DFT results

compound & space group & functional & result \\
\hline
Rb7O2Br3 & I4/mmm & at 0 K, the Pockels tensor & largest clamped Pockels coefficient r 0.00 pm/V; clamped n³r over the permittivity along the field in the best direction 0.00 pm/V; largest clamped n³r 0.00 pm/V \\
CdBeS2 & Pna21 & at 0 K, PBEsol & largest clamped Pockels coefficient r 1.45 pm/V; largest clamped n³r 21.4 pm/V; largest clamped n³r over the permittivity along the field 2.27 pm/V \\
CuMg2InS4 & I-42m & at 0 K, r2SCAN & largest clamped Pockels coefficient r 1.36 pm/V; largest clamped n³r over the permittivity along the field 2.25 pm/V; clamped n³r in the best direction 18.0 pm/V \\
Cu2InGaS4 & I-4 & at 0 K, r2SCAN & largest clamped Pockels coefficient r 2.46 pm/V; clamped n³r in the best direction 54.4 pm/V; largest clamped n³r over the permittivity along the field 5.19 pm/V \\
Rb2SnO3 & Cmcm & at 0 K, the Pockels tensor & largest clamped Pockels coefficient r 0.00 pm/V; clamped n³r over the permittivity along the field in the best direction 0.00 pm/V; largest clamped n³r 0.00 pm/V \\
Rb3V5O14 & P31m & at 0 K, r2SCAN+rVV10 & largest clamped Pockels coefficient r 15.52 pm/V; clamped n³r in the best direction 118.9 pm/V; largest clamped n³r over the permittivity along the field 8.54 pm/V \\
SnV4O12 & C2 & at 0 K, r2SCAN+rVV10 & largest clamped Pockels coefficient r 3.63 pm/V; clamped n³r in the best direction 28.8 pm/V; largest clamped n³r over the permittivity along the field 3.23 pm/V \\
Ga2TeSe2 & I41md & at 0 K, r2SCAN & largest clamped Pockels coefficient r 1.78 pm/V; largest clamped n³r over the permittivity along the field 3.35 pm/V; clamped n³r in the best direction 25.7 pm/V \\
In4AsP3 & Amm2 & at 0 K, r2SCAN+rVV10 & largest clamped Pockels coefficient r 3.09 pm/V; clamped n³r in the best direction 101.2 pm/V; largest clamped n³r over the permittivity along the field 7.70 pm/V \\
Mg4CdSe5 & P3m1 & at 0 K, r2SCAN+rVV10 & largest clamped Pockels coefficient r 1.08 pm/V; clamped n³r in the best direction 10.6 pm/V; largest clamped n³r over the permittivity along the field 1.49 pm/V \\
ZnIn2SnP4 & I-42m & at 0 K, r2SCAN+rVV10 & largest clamped Pockels coefficient r 2.70 pm/V; clamped n³r in the best direction 86.3 pm/V; largest clamped n³r over the permittivity along the field 6.82 pm/V \\
Cd3ZnSe4 & P-43m & at 0 K, r2SCAN & largest clamped Pockels coefficient r 4.37 pm/V; clamped n³r over the permittivity along the field in the best direction 7.29 pm/V; largest clamped n³r 73.3 pm/V \\
Tm5Y11O24 & P1 & at 0 K, r2SCAN & largest clamped Pockels coefficient r 0.12 pm/V; largest clamped n³r over the permittivity along the field 0.07 pm/V; clamped n³r in the best direction 0.8 pm/V \\
RbLiTiF6 & P312 & at 0 K, r2SCAN & largest clamped Pockels coefficient r 2.19 pm/V; largest clamped n³r over the permittivity along the field 1.01 pm/V; clamped n³r in the best direction 6.5 pm/V \\
Li2MgGeTe4 & I-4 & at 0 K, r2SCAN+rVV10 & largest clamped Pockels coefficient r 7.23 pm/V; largest clamped n³r 108.6 pm/V; clamped n³r over the permittivity along the field in the best direction 13.21 pm/V \\
Ag2MgGeS4 & Pc & at 0 K, r2SCAN & largest clamped Pockels coefficient r 3.01 pm/V; largest clamped n³r 41.0 pm/V; clamped n³r over the permittivity along the field in the best direction 5.06 pm/V \\
ZnAlBS4 & I-4 & at 0 K, r2SCAN & largest clamped Pockels coefficient r 1.67 pm/V; largest clamped n³r 19.6 pm/V; largest clamped n³r over the permittivity along the field 2.49 pm/V \\
NaBa3Ti5Ta3O21 & Cmc21 & at 0 K, r2SCAN & largest clamped Pockels coefficient r 4.29 pm/V; largest clamped n³r over the permittivity along the field 0.64 pm/V; clamped n³r in the best direction 49.2 pm/V \\
LiBC4N4 & P-43m & at 0 K, r2SCAN+rVV10 & largest clamped Pockels coefficient r 1.32 pm/V; largest clamped n³r 4.2 pm/V; clamped n³r over the permittivity along the field in the best direction 1.52 pm/V \\
hexagonal YGaO3 & P63cm & at 0 K, r2SCAN & largest clamped Pockels coefficient r 0.61 pm/V; largest clamped n³r over the permittivity along the field 0.41 pm/V; clamped n³r in the best direction 4.71 pm/V \\
AgScSeS & R3m & at 0 K, r2SCAN & largest clamped Pockels coefficient r 2.57 pm/V; clamped n³r over the permittivity along the field in the best direction 2.99 pm/V; largest clamped n³r 58.6 pm/V \\
AsHS2 & Pna21 & at 0 K, r2SCAN & largest clamped Pockels coefficient r 11.10 pm/V; largest clamped n³r over the permittivity along the field 16.11 pm/V; clamped n³r in the best direction 135.9 pm/V \\
NaCdPO4 & Pnma & at 0 K, the Pockels tensor & largest clamped Pockels coefficient r 0.00 pm/V; largest clamped n³r over the permittivity along the field 0.00 pm/V; clamped n³r in the best direction 0.0 pm/V \\
Cu2GaBS4 & I-4 & at 0 K, r2SCAN & largest clamped Pockels coefficient r 2.15 pm/V; largest clamped n³r over the permittivity along the field 4.66 pm/V; clamped n³r in the best direction 44.2 pm/V \\